Ge5Si9 in R3m was studied in DFT (LDA), where its atomic volume equals 20.7 Å³ per atom.